Simulation summary

trigonal BaBi2O6 in P-31m, No. 162; r2SCAN+rVV10; density 6.96 g/cm3; energy relative to the most stable decomposition products 8 meV/atom; cohesive energy (E_coh) 4.23 eV/atom
trigonal CsGa3Th3Te3 in P-31m, No. 162; r2SCAN+rVV10; density 7.06 g/cm3; energy relative to the most stable decomposition products 33 meV/atom; cohesive energy (E_coh) 4.74 eV/atom; density of states at the Fermi energy 0.21 per eV per atom
cubic K3La2V3O12 in Ia-3d, No. 230; DFT-r2SCAN; density 3.80 g/cm3; energy relative to the most stable decomposition products 50 meV/atom; cohesive energy (E_coh) 5.83 eV/atom
orthorhombic TlOCN in Ima2, No. 46; DFT-r2SCAN; density 5.77 g/cm3; energy relative to the most stable decomposition products 90 meV/atom; cohesive energy (E_coh) 4.86 eV/atom
orthorhombic HfGaSn in Cmcm, No. 63, ISPIN = 1; DFT-r2SCAN; density 10.07 g/cm3; cohesive energy (E_coh) 4.43 eV/atom; density of states at the Fermi energy 0.492 per eV per atom
orthorhombic V5Re4S in Cmcm, No. 63; DFT-r2SCAN; density 12.56 g/cm3; energy relative to the most stable decomposition products 120 meV/atom; cohesive energy (E_coh) 6.14 eV/atom; density of states at the Fermi energy 0.51 per eV per atom
hexagonal WTe in P63/m, No. 176; r2SCAN+rVV10; density 9.48 g/cm3; energy relative to the most stable decomposition products 55 meV/atom; cohesive energy (E_coh) 5.48 eV/atom; density of states at the Fermi energy 0.55 per eV per atom
orthorhombic KInO2 in Pbca, No. 61; DFT-r2SCAN; density 4.39 g/cm3; energy relative to the most stable decomposition products 111 meV/atom; cohesive energy (E_coh) 3.94 eV/atom
Hg14CdTe15 in Pm; r2SCAN+rVV10; density 6.92 g/cm3; energy relative to the most stable decomposition products 50 meV/atom; cohesive energy (E_coh) 1.78 eV/atom; density of states at the Fermi energy 0.01 per eV per atom
rhombohedral RaCd30S31 in R-3, No. 148; r2SCANh; density 5.96 g/cm3; energy relative to the most stable decomposition products 104 meV/atom
triclinic Li2GdHfNb20O32 in P1, No. 1; DFT-r2SCAN; density 6.26 g/cm3; energy relative to the most stable decomposition products 129 meV/atom; cohesive energy (E_coh) 6.69 eV/atom
orthorhombic Hf3CoPt2SnSb2 in Imm2, No. 44; DFT-r2SCAN; density 12.16 g/cm3; energy relative to the most stable decomposition products 82 meV/atom; cohesive energy (E_coh) 5.66 eV/atom; density of states at the Fermi energy 0.39 per eV per atom
TiNb2B4 in Immm; DFT-r2SCAN; density 6.45 g/cm3; energy relative to the most stable decomposition products 18 meV/atom; cohesive energy (E_coh) 6.99 eV/atom; density of states at the Fermi energy 0.18 per eV per atom
tetragonal Na2Zn3Sn2S8 in P-4, No. 81; DFT-r2SCAN; density 3.45 g/cm3; energy relative to the most stable decomposition products 61 meV/atom; cohesive energy (E_coh) 3.29 eV/atom
Bi3InS6 in P21/m; r2SCAN+rVV10; density 6.37 g/cm3; energy relative to the most stable decomposition products 23 meV/atom; cohesive energy (E_coh) 3.39 eV/atom
monoclinic WAl3 in C2/m, No. 12; DFT-r2SCAN; density 7.32 g/cm3; energy relative to the most stable decomposition products 28 meV/atom; cohesive energy (E_coh) 4.86 eV/atom; density of states at the Fermi energy 0.10 per eV per atom
Ni(NO3)2 in P21/c; r2SCAN+U; density 3.17 g/cm3; energy relative to the most stable decomposition products -134 meV/atom
rhombohedral Zr2BC in R-3m, No. 166; DFT-r2SCAN; density 6.14 g/cm3; energy relative to the most stable decomposition products 231 meV/atom; cohesive energy (E_coh) 7.02 eV/atom; density of states at the Fermi energy 0.44 per eV per atom
trigonal Mg2Sn5Te8 in P-3m1, No. 164; DFT-r2SCAN; density 5.51 g/cm3; energy relative to the most stable decomposition products 63 meV/atom; cohesive energy (E_coh) 2.93 eV/atom; density of states at the Fermi energy 0.41 per eV per atom
zincblende ZnS in F-43m, No. 216; r2SCAN+rVV10; density 4.18 g/cm3; energy relative to the most stable decomposition products -571 meV/atom; cohesive energy (E_coh) 3.35 eV/atom; vs experiment: density 4.09 g/cm³ (sphalerite), cohesive energy 3.16 eV per atom (zinc blende)
hexagonal Sr3GeO in P63/mmc, No. 194; r2SCAN+rVV10; density 4.58 g/cm3; energy relative to the most stable decomposition products 57 meV/atom; cohesive energy (E_coh) 4.12 eV/atom
monoclinic Hf2Si3 in P2/m, No. 10; DFT-r2SCAN; density 8.23 g/cm3; cohesive energy (E_coh) 5.83 eV/atom; density of states at the Fermi energy 0.38 per eV per atom
cubic RhCd in Pm-3m, No. 221; DFT-r2SCAN; density 10.98 g/cm3; cohesive energy (E_coh) 3.37 eV/atom; density of states at the Fermi energy 0.596 per eV per atom
2H-LiNbS2; r2SCAN+rVV10; density 4.34 g/cm3; energy relative to the most stable decomposition products -66 meV/atom; cohesive energy (E_coh) 5.16 eV/atom
triclinic Ba4Sr4CaCd3Mo4O24 in P-1, No. 2; DFT-r2SCAN; density 6.01 g/cm3; energy relative to the most stable decomposition products 13 meV/atom; cohesive energy (E_coh) 5.38 eV/atom
NbSbS4 in Cmm2; r2SCAN+rVV10; density 3.67 g/cm3; energy relative to the most stable decomposition products 215 meV/atom; cohesive energy (E_coh) 4.19 eV/atom
monoclinic NiPd2Te2 in C2, No. 5; DFT-r2SCAN; density 8.66 g/cm3; energy relative to the most stable decomposition products 24 meV/atom; cohesive energy (E_coh) 3.77 eV/atom; density of states at the Fermi energy 0.37 per eV per atom
cubic Ag2Te in Fd-3m, No. 227; r2SCAN+rVV10; density 7.61 g/cm3; energy relative to the most stable decomposition products 163 meV/atom; cohesive energy (E_coh) 2.85 eV/atom; density of states at the Fermi energy 0.16 per eV per atom; vs experiment: Ag2Te (P21/c): cohesive energy 2.82 eV per atom (heats of formation); Ag2Te (hessite, III, monoclinic, P21/c): density 8.405 g/cm³ (298 K, X-ray density)
orthorhombic Zr in C2221, No. 20; DFT-r2SCAN; density 6.47 g/cm3; energy relative to the most stable decomposition products 75 meV/atom; cohesive energy (E_coh) 5.62 eV/atom; density of states at the Fermi energy 0.98 per eV per atom; vs experiment: Zr (P63/mmc): cohesive energy 6.14 eV per atom (heat of sublimation); Zr (hcp, P63/mmc): density 6.49 g/cm³ (298 K)
orthorhombic BaScHfAsSe3 in Pnma, No. 62; DFT-r2SCAN; density 6.18 g/cm3; energy relative to the most stable decomposition products 51 meV/atom; cohesive energy (E_coh) 5.06 eV/atom
NbTe in P63/m; DFT-r2SCAN; density 5.97 g/cm3; energy relative to the most stable decomposition products 195 meV/atom; cohesive energy (E_coh) 4.66 eV/atom; density of states at the Fermi energy 0.86 per eV per atom
trigonal OsC3O3F2 in P31, No. 144; DFT-r2SCAN; density 2.87 g/cm3; cohesive energy (E_coh) 5.80 eV/atom